Calculated properties

Task: estimate the DFT (PBEsol) result for Y5P4S(100) [I4/m, No. 87] (8.8 Å thick).
Answer: work function 3.5 eV

Q: What does r²SCAN+D3(BJ) give for the magnesium cadmium tin oxide Mg2CdSn3O6 [P1, No. 1]?
A: The lattice constant a is 5.405 Å, the lattice constant b is 5.427 Å and the lattice constant c is 7.652 Å.

Task: estimate the HSE12s result for Tl at the In position (TlIn) in indium copper manganese sulfide In2CuMnS4 [I-42m, No. 121] (1 in every 8 substituted) (remark: doubtful: the cells may differ in a second way, such as a distortion that only some of them made, so their differences needn't come from the stated change).
Answer: density of states within about 0.4 eV of the Fermi level 0.127 states/eV per atom, spin polarisation near the Fermi level 1.64 % and net spin moment of the cell 19.24 μB

Task: estimate the HSE06 hybrid DFT result for the tantalum chromium selenide Ta3CrSe8 [P-6m2, No. 187] (remark: not the ground state).
Answer: density of states within about 0.4 eV of the Fermi level 0.257 states/eV per atom, spin polarisation near the Fermi level 12.14 % and largest spin moment on one atom 3.095 μB

Q: What does rev-vdW-DF2 give for a neutral vacant Cs site (VCs) in Cs2TaOCl5 [I4mm, No. 107] (36 atoms/cell)?
A: The net spin moment of the cell is 0.989 μB and the largest spin moment on one atom is 0.155 μB.

Q: What does PET-OMat-S (machine-learned potential) give for Ba4SiGeTe8 [Pm, No. 6]?
A: The highest zone-centre vibration of the computed cell is 345.4 cm⁻¹ and the energy of mixing from Ba2SiTe4 and Ba2GeTe4 in the P21/m structure is 0.326 meV/atom.

Q: What does DFT (PBEsol) give for As substituting for S in CsCu3S2 [P-3m1] (1 in 12)?
A: The substitution energy is 2.3 eV.

Q: What does r2SCAN meta-GGA give for Rb2Ag2CdHgSe4 [C222, No. 21]?
A: The mean electron mass is 0.16 electron masses.

Task: estimate the r²SCAN+D4 result for a neutral vacant Se site (VSe) (site 1 of 5) in In5Ga3Te3Se5 [P1, No. 1] (32-atom supercell, elemental reference states).
Answer: defect formation energy 2.6 eV

Q: What does r2SCAN meta-GGA give for a neutral Ta vacancy in Ta3Ru [Pm-3n] (32-atom cell)?
A: The density of states within about 0.4 eV of the Fermi level is 0.678 states/eV per atom.

Task: estimate the DFT-LDA result for V6PtGa [Pm-3].
Answer: density of states within about 0.4 eV of the Fermi level 1.262 states/eV per atom

Task: estimate the r²SCAN+SOC result for the (10-10) surface of hafnium rhodium germanide HfRh3Ge2 [P6_3/mmc, No. 194] (11.0 Å thick).
Answer: work function 4.6 eV

Task: estimate the r²SCAN+D3(BJ)-ATM result for the (11-20) surface of beryllium zinc sulfide BeZn4S5 [R3m, No. 160] (5.6 Å thick).
Answer: electron affinity 3.4 eV

Q: What does DFT-LDA give for the (100) surface of Ca2Pd2Au3 [C2/m] (13.4 Å film) (remark: doubtful: it includes the strain energy of another functional's geometry)?
A: The surface energy is 1.3 J/m².

Q: What does SCAN+rVV10 give for S at the P position (SP) in In4N2PAs [P-42m, No. 111] (1 in every 4 substituted) (remark: doubtful: it includes the strain energy of another functional's geometry)?
A: The substitution energy is -1.2 eV.

Q: What does r2SCAN meta-GGA give for the (10-11) surface of Ti3Al [P63/mmc] (10.1 Å film)?
A: The surface energy is 2.3 J/m².

Q: What does PET-MAD-S 1.6 (machine-learned potential) give for the (11-20) surface of barium palladium phosphide BaPdP [P-6m2, No. 187] (8.3 Å thick)?
A: The surface energy is 0.9 J/m².

Q: What does GAM give for the (001) surface of hafnium nickel germanide Hf2NiGe2 [C2/m, No. 12] (8.5 Å thick)?
A: The theoretical band gap is 0.0 eV.

Q: What does DFT (PBEsol) give for a (100) thin film of intermetallic Ir2CoZn (thickness ~9 Å, Ni replacing the outermost Co atoms)?
A: The density of states within about 0.2 eV of the Fermi level is 1.059 states/eV per atom, the spin polarisation near the Fermi level is -12.81 % and the largest spin moment on one atom is 0.847 μB.

Q: What does r2SCAN meta-GGA give for the (110) surface of iron germanide Fe4Ge [I4/m, No. 87] (8.7 Å thick)?
A: The net moment is 2.1 μB per atom.

Task: estimate the HSE06 hybrid DFT result for the (010) surface of V2CuGa [P21/m] (7.8 Å film).
Answer: density of states within about 0.2 eV of the Fermi level 0.439 states/eV per atom

Q: What does HSE06+D3(BJ) give for Ta substituting for Mo (site 1 of 2) in TiMo2VS8 [P3m1] (1 in 6) (remark: doubtful: it includes the strain energy of another functional's geometry)?
A: The substitution energy is -0.6 eV.

Task: estimate the DFT (PBEsol) result for HfCu4Zn4 [I4/mmm] (remark: without LO-TO splitting).
Answer: top optical phonon 201 cm⁻¹

Task: estimate the r2SCAN meta-GGA result for a neutral vacant Pt site (VPt) in a sheet of manganese platinum oxide MnPt3O8 (36 atoms/cell) (remark: not the ground state).
Answer: net spin moment of the cell 7 μB and largest spin moment on one atom 2.773 μB

Q: What does r²SCAN+SOC give for the (110) surface of Nb3Au2 [I4/mmm] (9.5 Å film) (remark: doubtful: it includes the strain energy of another functional's geometry)?
A: The surface energy is 1.8 J/m².

Task: estimate the DFT (PBEsol) result for the (100) surface of BaCaZnBi2 [Cmc21] (7.1 Å film).
Answer: electron affinity 3.3 eV

Q: What does SOGGA give for a neutral vacant Ta site (VTa) (site 3 of 3) in Ta3MoAs3P [Cm, No. 8] (24 atoms/cell)?
A: The density of states within about 0.4 eV of the Fermi level is 0.366 states/eV per atom.

Task: estimate the DFT-LDA result for a two-dimensional structure of Hf2ZrS4Se2 [C2, No. 5] (3-layer-thick film).
Answer: ionization potential 6.2 eV

Q: What does HSE06 hybrid DFT give for the (010) surface of HgSn3SbAs [P21/m] (6.1 Å film)?
A: The density of states within about 0.2 eV of the Fermi level is 0.322 states/eV per atom.

Q: What does DFT (PBEsol) give for a neutral vacant Te site (VTe) in sodium gold hafnium telluride NaAu3HfTe4 [P-43m, No. 215] (36-atom supercell, elemental reference states) (remark: doubtful: two programs disagree under PBEsol)?
A: The defect formation energy is 2.3 eV.

Task: estimate the PET-OMat-S (machine-learned potential) result for intermetallic Mg6RhAg(100) [I4/mmm, No. 139] (11.4 Å thick).
Answer: surface energy 0.8 J/m²

Q: What does DFT (PBEsol) give for Mg at the Cu position (MgCu) in strontium copper tantalum sulfide SrCuTaS4 [P2_1/m, No. 11] (1 in every 4 substituted) (remark: doubtful: it relaxed to a cell whose proportions differ from the given one's by over 8%)?
A: The net spin moment of the cell is 1 μB and the largest spin moment on one atom is 0.209 μB.